Calculated properties

Ba₂CaIn₂Sb₄ [C2/m, no. 12]
functional: HSE12s
remark: doubtful
density of states N(E) averaged over approximately EF ± 0.4 eV: 0.210 states/eV per atom

ordered SnS₁.₅Se₀.₂₅Te₀.₂₅ [P3m1, no. 156]
functional: OFR2
remark: doubtful
density of states N(E) averaged over approximately EF ± 0.4 eV: 0.137 states/eV per atom

InAg [Pmma]
functional: HSE03
density of states N(E) averaged over approximately EF ± 0.4 eV: 0.262 states/eV per atom
alloy formation energy referenced to the P63/mmc phases of silver and indium: -30.05 meV atom⁻¹

HfZrAsP [P-6m2], neutral Hf vacancy, 32-atom cell
functional: PBEsol
density of states N(E) averaged over approximately EF ± 0.4 eV: 0.373 states/eV per atom

V2W3C2N3 [P3m1]
functional: r2SCAN+SOC
density of states N(E) averaged over approximately EF ± 0.4 eV: 0.229 states/eV per atom

Sr₂RuRhSi₂ [P-4m2, no. 115], germanium-on-silicon substitution, 25% Ge doping
functional: rev-vdW-DF2
density of states N(E) averaged over approximately EF ± 0.4 eV: 0.533 states/eV per atom

Fe₄Pt₅ [I4/mmm, no. 139]
functional: r²SCAN
density of states N(E) averaged over approximately EF ± 0.4 eV: 0.786 states/eV per atom
electron spin polarization in an energy window around EF: -53.54 %
max. atomic spin moment ms: 3.335 μB

Sr₂Ag₃AlSn₄ [P-4m2, no. 115]
functional: r2SCAN+D3(BJ)-ATM
density of states N(E) averaged over approximately EF ± 0.4 eV: 0.248 states/eV per atom

SrHgPb [Cmc2₁, no. 36], tantalum-on-strontium substitution, 1 of 8 replaced
functional: HSE06
density of states N(E) averaged over approximately EF ± 0.4 eV: 0.309 states/eV per atom

Ti2Pt3S5Se5 [P3m1], neutral S-on-Ti antisite (next to 6 S), 45-atom cell
functional: r²SCAN
density of states N(E) averaged over approximately EF ± 0.4 eV: 0.203 states/eV per atom

Sc₁₀Ge₄N₃ [I4/mmm, no. 139], neutral vacant germanium site (12-fold site), 34 atoms/cell
functional: PBEsol
density of states N(E) averaged over approximately EF ± 0.4 eV: 0.690 states/eV per atom

Ru₂B₃ [P6₃/mmc, no. 194], aluminum-on-boron substitution (6-fold site), 1 of 24 replaced
functional: optB86b-vdW
density of states N(E) averaged over approximately EF ± 0.4 eV: 0.246 states/eV per atom